Calculated properties

Crystal; Space group; System; Method; Remark; Result
wurtzite Al0.67Sc0.33N(0001) capacitor with short-circuited Mo(110) electrodes; -; 8 cation planes thick, ordered alloy with zigzag chains of the rarer cation, bcc Mo strained to fit the film, single domain, with Ti in place of the metal of the electrode's first plane at its top interface, polarized away from the top interface, planes counted from the interface that the polarization points away from; r2SCAN+rVV10; not checked against measurements; "local density of states at the Fermi energy in cation plane 7 0.011 per eV per cation; local density of states at the Fermi energy in cation plane 8 0.054 per eV per cation"
amorphous In-Ga-Zn-O (In:Ga:Zn = 2:3:1); -; "In atom (bonded to 5 O; to 4 O without the defect; 2.74 Å from the defect) at an O vacancy (charge +2; the missing O was bonded to 3 In; nearest metals In at 2.2 Å, In at 2.4 Å, In at 2.7 Å, Ga at 2.8 Å and Zn at 3.3 Å)"; LAK on r2SCAN geometries; "such values missed their lab check, which had only other elements; a learned potential made the glass"; ¹¹⁵In quadrupolar coupling constant C_Q -259 MHz
monoclinic HfO2; P21/c; N on O's site next to Zr on Hf's site, charge 0, spin 1/2, on the O site with 3 Hf at a mean 2.08 Å, about C1 symmetry, nucleus: O with 1 Zr at 2.04 Å and 2 Hf at 2.05 to 2.15 Å, 2.79 Å from the atom with the most spin; PBEsol on HSE06 geometries; "this charge is never the stable one; the sign means little, as η is near 1"; electric quadrupole interaction constant eQV_zz/h of O-17 0.71 MHz
α-cristobalite SiO2(101) slab with 4.9 single Si–OH groups per square nanometer of surface; -; "reaction O-Ti(C5Me5)(OMe)2* + H2O → O-Ti(C5Me5)(OH)(OMe)* + MeOH (co-reactant's ligand exchange; following O-H* + Ti(C5Me5)(OMe)3 → O-Ti(C5Me5)(OMe)2* + MeOH; the grafted Ti is bonded to one O of the surface), 1.63 nm² supercell"; rev-vdW-DF2//r2SCAN+rVV10; r2SCAN+rVV10 missed its lab check on barriers; "forward barrier from the adsorbed state 0.74 eV; barrier height measured from the separated reactants 0.06 eV; E(TS) − E(adsorbed products) 0.02 eV; largest energy rise from any state to any later state along the reaction coordinate, including product desorption 0.88 eV"
pre-reaction complex of the gas-phase ligand exchange Rh(CH2CHCH2)3 + Zn(C2H5)2 → Rh(CH2CHCH2)2(C2H5) + Zn(CH2CHCH2)(C2H5); -; S = 0; ωB97X-D3(BJ); -; "Rh-C internuclear distance for the bond broken in going from reactants to products 2.14 angstrom; Mayer bond order for the rhodium–carbon bond that undergoes cleavage in the reaction 1.70; Zn-C internuclear distance for the bond broken in going from reactants to products 1.98 angstrom; Mayer bond order for the zinc–carbon bond that undergoes cleavage in the reaction 0.96; Rh–C distance (bond formed in the reaction) 4.23 angstrom; rhodium-carbon bond order from Mayer analysis for the bond that the reaction forms 0.00"
amorphous GaZnO_x (Ga/Zn = 5/1); -; O atom (neighbours Ga at 1.82 Å (which has 4 O), Ga at 1.84 Å (4 O), Zn at 2.00 Å (3 O)), defect-free quenched configuration #6, spectral broadening 1 eV, measured ZnO peak used as the energy calibration standard; r2SCAN with half a core hole; "such values missed their lab check; a learned potential made the glass"; "photon energy at which the O K-edge absorption cross section first reaches 0.25 Mb 533.10 eV; O K-edge XAS centroid (528–548 eV) 539.11 eV; energy of the 1st of 4 peaks in the oxygen K-edge X-ray absorption spectrum 534.8 eV; energy position of oxygen K-edge XANES peak 2 of 4 538.2 eV; energy of the 3rd of 4 peaks in the O K-edge XAS spectrum 542.0 eV; 4th peak energy in O K-XANES (of 4 peaks) 544.9 eV"
gas-phase ion-pair formation e⁻ + Hf(NHtBu)(OMe)3 → Hf(OMe)3⁻ + NHtBu⁺ (rearranged) + e⁻; -; -; ωB97M-V//ωB97X-D3(BJ); not checked against measurements; 0 K thermochemical limit for the reaction 8.93 eV
amorphous In-Ga-Zn-O (In:Ga:Zn = 2:1:3); -; "O atom (bonded to 1 In, 1 Ga and 2 Zn; 2.64 Å from the defect) at an O vacancy holding one H (charge -1; as H on metal; the missing O was bonded to 3 In and 1 Zn; nearest metals In at 2.0 Å, Zn at 2.4 Å, In at 2.4 Å, In at 2.5 Å and Zn at 2.9 Å)"; DFT-r2SCAN; "such values missed their lab check; a learned potential made the glass; metals trap two of the electrons, and in HSE06 such forms are almost never as stable as charge +1; includes a lasting rearrangement of the glass"; "nuclear quadrupole coupling constant C_Q of ¹⁷O 1.53 MHz; quadrupolar asymmetry 0.89"
bixbyite Y2O3; -; Bi_Y, on Y bonded to 6 O at 2.28 Å on average, magnetization 1 μB per cell at charge -1 and 0 μB per cell at charge -2, not the lowest-energy form at charge -1; DFT-HSE06; one charge is never the lowest (negative U); "generalized coordinate change ΔQ, charge states -1/-2 4.29 amu^½ Å; maximum atomic displacement between charge states -1 and -2 0.27 angstrom"
SiFCH3* dissociation to CH3* and SiF* on the mixed Ni/Si termination of NiSi(010) (b < a < c setting); -; -; optB88-vdW//rev-vdW-DF2; not checked against measurements; energy of reaction with all species adsorbed separately -0.31 eV
amorphous In2O3; -; "In atom (with a share of the trapped electrons; neighbours O at 2.12, 2.14, 2.22 and 2.25 Å; nearest metal In at 3.16 Å; 2.46 Å from the defect) at interstitial H (charge -1; as a hydroxyl; nearest metals In at 2.5 Å, In at 2.7 Å, In at 2.8 Å, In at 2.9 Å and In at 2.9 Å)"; LAK ΔSCF on r2SCAN geometries; "not checked against measurements; a learned potential made the glass; it may ionize in a larger cell; metals trap two of the electrons, and in HSE06 such forms are almost never as stable as charge +1; includes a lasting rearrangement of the glass; without the cell's charged background, about 0.2 eV higher per unit of positive charge"; In 3d core-level shift (CLS) from the mean In binding energy in the pristine film -0.46 eV
SiO2/strained-Si0.75Ge0.25(001) (in-plane lattice constant of Si); -; "O atom (bonded to 2 Si at 1.59 to 1.70 Å with an angle of 163°; 2.4 Å from the defect's centre; 0.4 Å into the Si0.75Ge0.25 from the interface) at a Ge vacancy (charge -1; spin moment 1 μB; 2.1 Å into the Si0.75Ge0.25 from the interface) in a stack"; PBEsol ΔSCF on HSE06 geometries; "atoms' shifts narrowly missed their lab check; one small model of the interface; the alloy is an ordered stand-in; the mean of any spin-split line; includes this model's interface dipole"; ΔE_B(O 1s) referenced to the average line position inside the a-SiO2 layer without the defect -2.03 eV
atomic O on Me-amd/Ir(111) (2.5 Me-amd per nm²); -; 1.61 nm² cell, Me-amd: N,N'-dimethylacetamidinate; RPBE//rev-vdW-DF2; the same calculation in rev-vdW-DF2 missed its lab check on clean surfaces; formation energy w.r.t. H2O(g) + H2(g) 0.90 eV
clean GaN(11-20) slab; -; "reaction Si2H6(g) → SiH3* + SiH3* (dissociative adsorption; SiH3 goes to the N atom and SiH3 to the Ga atom) at two bonded surface atoms (bare Ga and bare N), 1.14 nm² supercell"; HSE06-D3(BJ)//r2SCAN+rVV10; its k-points omit Γ, so the gap may be too wide; "theoretical thin-slab band gap including surface states before the reaction 3.96 eV; highest occupied level of the slab relative to the vacuum level before the reaction -6.66 eV; vacuum-referenced LUMO level of the slab prior to the reaction -2.70 eV; theoretical post-reaction bandgap of the thin slab with surface states included and any volatile product desorbed 3.48 eV; vacuum-aligned highest occupied eigenvalue of the slab in the final state without any gas-phase product -6.14 eV; position of the reacted slab's lowest empty electronic state relative to E_vac after release of any product gas -2.66 eV"
amorphous In-Ga-Zn-O (In:Ga:Zn = 1:1:4); -; "Zn atom (bonded to 4 O; 3.69 Å from the defect) at interstitial H (charge -1; as a hydroxyl; nearest metals Zn at 2.3 Å, Zn at 2.5 Å, Zn at 2.5 Å, Zn at 2.6 Å and Zn at 2.9 Å)"; DFT-r2SCAN; "not checked against measurements; a learned potential made the glass; metals trap two of the electrons, and in HSE06 such forms are almost never as stable as charge +1; includes a lasting rearrangement of the glass; without the cell's charged background, about 0.2 eV higher per unit of positive charge; with the core hole its sign may differ"; "initial-state Zn 1s binding energy relative to the average for zinc in the defect-free film -0.26 eV; initial-state zinc 1s core-electron binding energy minus that of the same atom without the defect -0.10 eV"
Nb2N; P-31m; Pt_N, lowest-energy inequivalent site; RPBE on r2SCAN geometries; not checked against measurements; Pt impurity formation energy, referenced to bulk Pt and N2 6.05 eV